Simulation summary

TaMo<sub>8</sub> (I4/mmm, no. 139) | r²SCAN | crystal density: 10.99 g/cm3 | ⟨d<sub>NN</sub>⟩: 2.721 Å | a-axis lattice constant: 9.509 Å | unit-cell parameter c: 3.169 Å | average distance between Mo and its 8 nearest neighbours: 2.742 Å